Computed values

At the DFT (r2SCAN) level, a 2D sheet of InGaSTe (remark: doubtful) shows an ionization potential (IP) of 6.31 eV. According to DFT-PBEsol, LaYSc2O6 in Pmn2_1, No. 31 has an elastic Debye temperature θ_D of 557.2 K. According to hybrid DFT (HSE06), a (001)-oriented film of Ti2MoGe2Si4 (about 13 Å thick (on the ordered crystal's own axes)) has a work function Φ of 3.70 eV. At the DFT-PBEsol level, Pd6AgAlGa in Fmm2, No. 42 shows a density of states within about 0.4 eV of the Fermi energy of 0.376 states/eV per atom, a polycrystalline shear modulus in the Voigt-Reuss-Hill approximation of 49.91 GPa, a Hill-averaged Young's modulus of 136.8 GPa, a Γ-point frequency of the computational cell's topmost phonon branch of 274.8 cm^-1, an enthalpy of mixing ΔH_mix from the Fmmm end members Pd6AgAl2 and Pd6AgGa2 of 0.222 meV/atom and a Poisson's ratio (Hill) of 0.371. According to PET-OMAD-S (machine-learned potential), Sr4PdAu7Sn2Ge6 in I-42m, No. 121 has a volume per atom of 21.6 A^3/atom. According to DFT (LDA), a substitutional copper impurity at the cadmium site in Mg2Cd2Se3Te in C2, No. 5 (12.5% Cu) has a net spin magnetization integrated over the cell of 0.939 Bohr magnetons and a highest spin moment of any atom of 0.274 Bohr magnetons. At the DFT (LDA) level, a neutral V-on-Al antisite in Zr2VAl3 in R-3m (24-atom cell) shows a density of states within about 0.4 eV of the Fermi energy of 0.947 states/eV per atom. According to DFT (LDA), Pd10SeS in P-1 (remark: doubtful: it includes the strain energy of another functional's geometry) has a formation energy per atom of -0.08 eV/atom.